Simulation summary

DFT-r2SCAN gives Ba$_{2}$ZrPbO$_{6}$ [P4/mmm] (under uniaxial strain of +2% in the [001] direction, other dimensions fixed) (remark: doubtful) a hole mass (harmonic mean over directions) of 0.873 m_e.

CHGNet 0.3.0 (machine-learned potential) predicts that VGe$_{3}$ [Pm$\bar{3}$n] (ε_[111] = +0.75%, uniaxial) has a volume of 16.3 Å³/atom.

DFT (LDA) gives strontium monoselenide (SrSe) [Fm$\bar{3}$m] (in the unit cell of SrTe) a shear modulus (Hill average) of 19.25 GPa, a Young's modulus (Hill average) of 43.41 GPa, an elastic constant C11 of 41.36 GPa, an elastic constant C12 of 8.49 GPa and an elastic constant C44 of 21.38 GPa.

DFT-PBE predicts that MgInP2C2 [Pmm2] (remark: doubtful: it includes the strain energy of another functional's geometry) has an energy of formation of 0.34 eV/atom.

DFT-PBEsol gives TiTaW$_{2}$ [P$\bar{3}$m1] a calculated band gap of 0.00 eV.

DFT (LDA) predicts that Ti$_{2}$Ag [I4/mmm] (under 3 GPa pressure) has a volume of 15.7 Å³/atom.

PET-OMAD-S+D3(BJ) (machine-learned potential) predicts that HgZnS$_{2}$ [P3m1] (under biaxial strain of -1% in the (10$\bar{1}$0) plane) (remark: without LO-TO splitting) has a top optical phonon of 346 cm-1.

MACE-MPA-0 (machine-learned potential) predicts that NiCoPt2 [Cmmm] has a volume of 13.5 Å³/atom.